Computed values

With r2SCAN+rVV10, we obtain for Tl<sub>2</sub>Cu<sub>2</sub>Zr<sub>3</sub>Se<sub>8</sub> (space group No. 12) a magnetic moment of 0.00 μB/atom.
Calculations on Ti2Cr2C3 (space group C2/m) with DFT (r2SCAN) yield a volume per atom of 10.5 Å3/atom.
With r2SCANh, we obtain for PbMg<sub>7</sub>Hg<sub>8</sub>O<sub>16</sub> (space group No. 12) a magnetic moment of 0.00 μB/atom.
With DFT (r2SCAN), we obtain for Ba2La3Si3O12F (space group P63/m) a compression modulus of 108 GPa.
With DFT (r2SCAN), we obtain for Lu2NiAg (space group P4/mmm) a magnetic moment of 0.00 μB/atom.
Calculations on the (001) surface plane of Ho<sub>2</sub>Ir<sub>2</sub>Zn (space group No. 71) with DFT (r2SCAN) yield a work function Φ of 2.68 eV.
Calculations on the (012) surface of Ti3WMo2B4 (space group Pm) with the study of adsorption in HSE06 (starting from r2SCAN's structures) yield a CO adsorption energy (HSE06) of -2.464 eV.
Calculations on cadmium silicon phosphide (CdSiP<sub>2</sub>) (space group No. 122) with r2SCAN+rVV10 yield an enthalpy of formation of -0.28 eV/atom. In experiments on it, the formation enthalpy is -108.8 kJ/mol.
Calculations on ZnMn<sub>2</sub>S<sub>4</sub> (space group No. 227) with DFT (r2SCAN) (remark: with most of the surface rearranged) yield an elongation of the equilibrium morphology of 1, a flatness of the equilibrium crystal shape of 1, a proportion of the equilibrium particle surface occupied by the dominant facet type of 69 %, an area-weighted mean surface energy from the Wulff construction of 0.484 J/m2 and a 5 nm particle formation energy of -0.822 eV/atom.
Calculations on AlTiN<sub>2</sub> (space group No. 123) with DFT (r2SCAN) yield a rigidity modulus of 203 GPa and a Young's modulus (Y) of 490 GPa. As measured, Ti0.5Al0.5N (alloy) has a Young's modulus of 450 GPa (film, approximate, sputtered coating, residual stress -1.5 GPa).
Calculations on InTa7O19 (space group P-6c2) with HSE06 with spin-orbit coupling where it matters, over all directions yield an effective mass of electrons of 1.75 mₑ.
Calculations on the (111) surface plane of yttrium hexaboride (YB<sub>6</sub>) (space group No. 221) with the study of adsorption in the RPA (on RPBE's orbitals and structures) yield a ΔE<sub>RPA</sub>(top − best non-top site) for CO of 0.20 eV.
Calculations on the (111) surface plane of BaGaN (space group No. 63) with DFT (r2SCAN) yield an E<sub>surf</sub> of 0.46 J/m2.
Calculations on the (110) surface plane of Pb<sub>8</sub>Zr<sub>4</sub>Ti<sub>3</sub>GeO<sub>24</sub> (space group No. 107) with DFT (r2SCAN) yield an E<sub>surf</sub> of 0.91 J/m2.
Calculations on the (100) surface plane of silver titanyl phosphate (AgTiO(PO<sub>4</sub>)) (space group No. 33) with DFT (r2SCAN) yield an E<sub>surf</sub> of 0.64 J/m2.
Calculations on the (010) surface plane of Sc<sub>2</sub>SeS<sub>2</sub> (space group No. 12) with DFT (r2SCAN) yield an E<sub>surf</sub> of 0.59 J/m2.
With DFT (r2SCAN), we obtain for CuMn<sub>2</sub>F<sub>9</sub> (space group No. 164) a maximum local moment m<sub>max</sub> of 2.91 μ_B, a μ<sub>0M</sub> of 0.43 T, a magnitude of the spin polarization at the Fermi level of 100 % and an energy by which FM order is favored over the best competing order of 31 meV per magnetic atom.
Calculations on MgV47N24 (space group Cm) with DFT-PBEsol yield an enthalpy of formation of -1.10 eV/atom.
Calculations on K<sub>4</sub>Sn<sub>2</sub>Si<sub>3</sub>O<sub>12</sub> (space group No. 167) with PBE0 yield a magnetic moment of 0.00 μB/atom.
With DFT (r2SCAN), we obtain for epsilon-titanium monoxide a compression modulus of 234 GPa.
Calculations on the (041) surface plane of Th<sub>2</sub>Cu<sub>2</sub>Sn (space group No. 65) with DFT (r2SCAN) yield an E<sub>surf</sub> of 1.21 J/m2.
Calculations on a neutral V<sub>Ag</sub> center in wurtz-stannite AgCd<sub>2</sub>GaS<sub>4</sub> with DFT (r2SCAN) yield a net magnetic moment of the vacancy supercell relative to the pristine supercell of 0.00 μ_B.
Calculations on PbTe2 (space group I4/mcm) with DFT-PBEsol yield a volume per atom of 32.1 Å3/atom.
Calculations on Y4Ag3In (space group R-3m) with DFT (r2SCAN) yield a rigidity modulus of 26 GPa and a Young's modulus (Y) of 69 GPa.
Calculations on Cd5TeSe4 (space group I-4) with the study of doping limits (r2SCAN+rVV10, against HSE06's band edges) yield a p-type Fermi-level pinning energy above the valence-band maximum of -0.04 eV and an E<sub>CBM</sub> − E<sub>pin</sub> for n-type doping of -0.77 eV.
With r2SCAN+U+rVV10, we obtain for CrTiNbO6 (space group P42nm) a maximum local moment m<sub>max</sub> of 2.40 μ_B, a μ<sub>0M</sub> of 0.00 T and an energy by which FM order is favored over the best competing order of -4 meV per magnetic atom.
With DFT (r2SCAN), we obtain for BaIr<sub>2</sub>O<sub>6</sub> (space group No. 162) a ρ of 7.55 g/cm^3, a formation energy ΔE<sub>cp</sub> relative to the most competing phases of 21 meV per atom, a cohesive energy per atom of 5.11 eV/atom and an electronic density of states at the Fermi level N(E<sub>F</sub>) of 0.10 per eV per atom.
Calculations on YPdZn (space group No. 62) with DFT (r2SCAN) yield a volume per atom of 19.4 Å3/atom.
With r2SCAN+U+rVV10, we obtain for MgCoO2 (space group P4/mmm) a maximum local moment m<sub>max</sub> of 2.57 μ_B, a μ<sub>0M</sub> of 0.00 T and an energy by which FM order is favored over the best competing order of -91 meV per magnetic atom.
Calculations on ErBiO3 (space group R3c) with r2SCAN+rVV10 (remark: with spin-orbit coupling) yield a formation energy ΔE<sub>cp</sub> relative to the most competing phases of 44 meV per atom.
With DFT (r2SCAN), we obtain for PtSi<sub>15</sub>C<sub>16</sub> (space group No. 121) a compression modulus of 224 GPa.
With r2SCAN+rVV10, we obtain for Ti<sub>7</sub>VS<sub>24</sub> (space group No. 8) (remark: the magnetic order is undecided) a magnetic moment of 0.03 μB/atom.